Within HSE06, N at the O position adjacent to N at the O position in anatase TiO2 (charge +1, spin 1/2, about Cs symmetry, nucleus: Ti with 4 O at 1.88 to 1.93 Å and 2 N at 1.93 to 2.09 Å, 2.09 Å from the atom with the most spin) (remark: hardly checked against measurements for such a metal; this charge is never the stable one; the orbital term is left out, and may be large) is found to have an axial ⁴⁷Ti hyperfine coupling b (A∥ = a + 2b) of 0.85 MHz. Within PBEsol on HSE06 geometries, Ti at the Hf position adjacent to N at the O position in monoclinic HfO2 (charge +2, spin 1/2, on the O site with 3 Hf at a mean 2.08 Å, about C1 symmetry, nucleus: Ti with 6 O at 1.92 to 2.26 Å and 1 N at 2.01 Å, part of the defect, 2.01 Å from the atom with the most spin) (remark: transition-metal guests' couplings missed their lab check; the orbital term is left out, and may be large) is found to have an axial ⁴⁷Ti hyperfine coupling b (A∥ = a + 2b) of -0.44 MHz.